CrCo5Al6 [Cmmm] / DFT (r2SCAN) / occupation n_3d per Cr atom: 5.2 / EF-referenced center of mass of the occupied Cr 3d partial DOS: -2.53 eV / occupation n_3d per Co atom: 8.1 / EF-referenced center of mass of the occupied Co 3d partial DOS: -2.04 eV / occupation n_3p per Al atom: 2.3 / EF-referenced center of mass of the occupied Al 3p partial DOS: -4.32 eV
orthorhombic Ti12GaAl3 [Pmmm] / DFT (r2SCAN) / occupation n_3p per Al atom: 2.7 / EF-referenced center of mass of the occupied Al 3p partial DOS: -2.32 eV
trigonal SrZn2Sb2 [P-3m1] / r²SCAN+rVV10 / occupation n_3d per Zn atom: 10 / EF-referenced center of mass of the occupied Zn 3d partial DOS: -7.69 eV / occupation n_5s per Sb atom: 1.8 / EF-referenced center of mass of the occupied Sb 5s partial DOS: -9.66 eV / occupation n_5p per Sb atom: 4.7 / EF-referenced center of mass of the occupied Sb 5p partial DOS: -2.70 eV
monoclinic Bi2FeGaO6 [Cm] / r²SCAN+U / occupation n_4s per Ga atom: 0.5 / VBM-referenced center of mass of the occupied Ga 4s partial DOS: -5.88 eV / occupation n_4p per Ga atom: 0.8 / VBM-referenced center of mass of the occupied Ga 4p partial DOS: -3.94 eV / occupation n_2p per O atom: 5.0 / VBM-referenced center of mass of the occupied O 2p partial DOS: -2.66 eV
CoAsP [P21/c] / DFT (r2SCAN) / occupation n_3p per P atom: 3.4 / VBM-referenced center of mass of the occupied P 3p partial DOS: -3.94 eV
monoclinic Sc6SiSe2S3 [C2/m] / DFT (r2SCAN) / occupation n_3d per Sc atom: 1.9 / EF-referenced center of mass of the occupied Sc 3d partial DOS: -3.30 eV / occupation n_3p per Si atom: 3.4 / EF-referenced center of mass of the occupied Si 3p partial DOS: -2.37 eV / occupation n_4p per Se atom: 4.8 / EF-referenced center of mass of the occupied Se 4p partial DOS: -4.86 eV
orthorhombic Ba3PdBi2 [Pnma] / r²SCAN+rVV10 / occupation n_5p per Ba atom: 6.0 / VBM-referenced center of mass of the occupied Ba 5p partial DOS: -13.88 eV / occupation n_4d per Pd atom: 9.6 / VBM-referenced center of mass of the occupied Pd 4d partial DOS: -2.34 eV / occupation n_6s per Bi atom: 1.8 / VBM-referenced center of mass of the occupied Bi 6s partial DOS: -10.09 eV
monoclinic Bi2MoO4(TeO3)2 [C2/c] / r²SCAN+rVV10 / occupation n_5s per Te atom: 1.3 / VBM-referenced center of mass of the occupied Te 5s partial DOS: -8.09 eV / occupation n_5p per Te atom: 1.9 / VBM-referenced center of mass of the occupied Te 5p partial DOS: -4.22 eV / occupation n_2p per O atom: 4.9 / VBM-referenced center of mass of the occupied O 2p partial DOS: -2.82 eV
tetragonal La2CuAu3Ge4 [P-4m2] / DFT (r2SCAN) / occupation n_5d per La atom: 2.1 / EF-referenced center of mass of the occupied La 5d partial DOS: -2.73 eV / occupation n_4f per La atom: 0.2 / EF-referenced center of mass of the occupied La 4f partial DOS: -1.90 eV / occupation n_3d per Cu atom: 9.7 / EF-referenced center of mass of the occupied Cu 3d partial DOS: -3.04 eV
trigonal Bi2O2S (bismuth oxysulfide) [P-3m1] / DFT (r2SCAN) / occupation n_3p per S atom: 4.8 / VBM-referenced center of mass of the occupied S 3p partial DOS: -1.72 eV
monoclinic Y6InTe5 [C2/m] / r²SCAN+rVV10 / occupation n_5s per Te atom: 1.6 / EF-referenced center of mass of the occupied Te 5s partial DOS: -12.81 eV / occupation n_5p per Te atom: 4.5 / EF-referenced center of mass of the occupied Te 5p partial DOS: -4.47 eV
orthorhombic LaPtAl3 [Pnma] / DFT (r2SCAN) / occupation n_5d per La atom: 2.4 / EF-referenced center of mass of the occupied La 5d partial DOS: -1.99 eV / occupation n_4f per La atom: 0.1 / EF-referenced center of mass of the occupied La 4f partial DOS: -1.52 eV / occupation n_5d per Pt atom: 9.0 / EF-referenced center of mass of the occupied Pt 5d partial DOS: -4.44 eV
monoclinic La2Mg3Cu2 [C2/m] / DFT (r2SCAN) / occupation n_5d per La atom: 2.8 / EF-referenced center of mass of the occupied La 5d partial DOS: -1.66 eV / occupation n_4f per La atom: 0.1 / EF-referenced center of mass of the occupied La 4f partial DOS: -1.43 eV / occupation n_3d per Cu atom: 9.7 / EF-referenced center of mass of the occupied Cu 3d partial DOS: -3.21 eV
triclinic IrSi3As2 [P1] / DFT (r2SCAN) / occupation n_4p per As atom: 3.5 / VBM-referenced center of mass of the occupied As 4p partial DOS: -3.55 eV
monoclinic Ba3CaP2Cl2 [Cm] / r²SCAN+rVV10 / occupation n_5p per Ba atom: 6.0 / VBM-referenced center of mass of the occupied Ba 5p partial DOS: -12.70 eV / occupation n_3p per P atom: 5.0 / VBM-referenced center of mass of the occupied P 3p partial DOS: -0.42 eV / occupation n_3p per Cl atom: 5.8 / VBM-referenced center of mass of the occupied Cl 3p partial DOS: -4.56 eV
Zr2Te4O11Br2 [P-1] / r²SCAN+rVV10 / occupation n_4d per Zr atom: 1.7 / VBM-referenced center of mass of the occupied Zr 4d partial DOS: -3.88 eV / occupation n_5s per Te atom: 1.4 / VBM-referenced center of mass of the occupied Te 5s partial DOS: -8.41 eV / occupation n_5p per Te atom: 1.9 / VBM-referenced center of mass of the occupied Te 5p partial DOS: -4.56 eV